First-principles data

We ran optB86b-vdW on Pt3Cd4 (C2/m) (remark: doubtful: it includes the strain energy of another functional's geometry) and found that its formation enthalpy is -0.16 eV per atom. We ran PBE+D3(BJ) on Al2PBr (R3m) and found that its formation enthalpy is -0.22 eV per atom.